Within MACE-MPA-0 (machine-learned potential), NiAs-type IrSn (+1.5% (112̄0) biaxial strain) (remark: without LO-TO splitting) is found to have a highest-frequency Γ mode without LO–TO splitting of 156 cm^-1.
Within DFT-PBEsol, Rb₂PdF₆ (P3̄m1, No. 164) (pressurized to 5 GPa) is found to have a static dielectric constant of 5.
Within DFT-PBEsol, MgHfZn6 (P4/mmm) is found to have a lowest ω_opt(Γ) (< 0 if imaginary) of 77.75 cm^-1.
Within DFT-PBEsol, CsBeBrCl₂ (Cc, No. 9) (remark: doubtful) is found to have a directional harmonic mean hole mass ⟨1/mh*⟩⁻¹ of 2.189 m_e.
Within DFT-PBEsol, BeMg₃Te₄ (Cm, No. 8) is found to have a directional harmonic mean hole mass ⟨1/mh*⟩⁻¹ of 0.393 m_e, a GH of 15.03 GPa, a Young's modulus (Voigt–Reuss–Hill average) of 40.10 GPa, an ω_max(Γ) of the simulation cell of 437.3 cm^-1, an isotropic Poisson ratio (VRH) of 0.335 and a longitudinal sound speed in the polycrystalline material of 3.853 km/s.
FeRh₂In (P4/mmm, No. 123) (-3% uniaxial strain parallel to [100]) was studied in MACE-MPA-0 (machine-learned potential), where its mean atomic volume equals 15 A^3/atom.
wolframite-type magnesium molybdate was studied in DFT-HSE06 (remark: doubtful: it includes the strain energy of another functional's geometry), where its structural energy difference relative to the Cmcm form equals 25.10 meV atom⁻¹.
Within vdW-DF2, B₄NP₂As (Pmm2, No. 25) is found to have a formation energy of -0.2 eV atom⁻¹.